{"formula": "N on Si's site with added H near the interface of nitrided SiO2 on 4H-SiC(11-20)", "case": "2.3 Å into the 4H-SiC from interface 1", "xc": "hybrid DFT (HSE06)", "remark": "one site in one model; the passivant doesn't stay bonded at the defect; its depth differs with its charge; this method missed its lab check", "isotropic C-13 hyperfine coupling of the atom with the most spin at charge state +1 [MHz]": 176.5}